vacancy-compensated Sr-doped Pca2₁ Hf0.75Zr0.25O2, Sr on 3.12% of cation sites and vacancies on 1.56% of O sites (stress-free, one quasi-random Hf23Zr8SrO63 cell, single domain, axis 1 the long one and 3 along the polarization as counted from fluorite) was studied in LDA (remark: not checked against measurements), where its piezoelectric constant e33 equals -1.56 C/m², its piezoelectric constant e31 equals -1.10 C/m², its piezoelectric constant e32 equals -1.54 C/m², its piezoelectric constant e15 equals -0.15 C/m² and its piezoelectric constant e24 equals 0.65 C/m².
Within r²SCAN+rVV10, polar orthorhombic (Pca21) Hf0.5Zr0.5O2 ((111) film at -2% biaxial strain, one quasi-random Hf16Zr16O64 cell, single domain, axis 1 the long one and 3 along the polarization as counted from fluorite) (remark: not checked against measurements) is found to have a piezoelectric constant e33 of -1.94 C/m², a piezoelectric constant e31 of -1.23 C/m², a piezoelectric constant e32 of -1.75 C/m², a piezoelectric constant e15 of -0.15 C/m² and a piezoelectric constant e24 of 0.72 C/m².
Within r²SCAN, Ca-substituted wurtzite ZnO (8.33% cation-site substitution) ((0001) film at -2% biaxial strain, one quasi-random Zn44Ca4O48 cell, single domain) (remark: not checked against measurements) is found to have a piezoelectric constant e33 of 1.10 C/m², a piezoelectric constant e31 of -0.75 C/m², a piezoelectric constant e15 of -0.57 C/m² and a piezoelectric constant e31,f of a clamped film of -1.32 C/m².
polar orthorhombic (Pca21) HfO2 with Sm on 12.5% of the cation sites and compensating vacancies on 3.12% of the O sites (stress-free, one quasi-random Hf28Sm4O62 cell, single domain, axis 1 the long one and 3 along the polarization as counted from fluorite) was studied in LDA (remark: not checked against measurements), where its piezoelectric constant e33 equals -0.97 C/m², its piezoelectric constant e31 equals -0.01 C/m², its piezoelectric constant e32 equals -1.01 C/m², its piezoelectric constant e15 equals 0.31 C/m² and its piezoelectric constant e24 equals 0.78 C/m².